1. Rb4AuI3 in Cmmm: DFT-PBEsol effective mass of electrons 0.81 m0
2. Cs4Hg2PAs in P-6m2: DFT-HSE06 (remark: doubtful: it includes the strain energy of another functional's geometry) formation energy per atom -0.1 eV per atom
3. Mn2OsSi in Pmmm, +2.4% biaxial strain in the (100) plane: DFT-r2SCAN (remark: doubtful: the run may have ended in a false, metastable or unconverged electronic or spin state) volume per atom 13 Å3/atom
4. Ga4AsSb3 in R3m: DFT (LDA) D(E) averaged from about 0.2 eV below to about 0.2 eV above E_F 0.039 states/eV per atom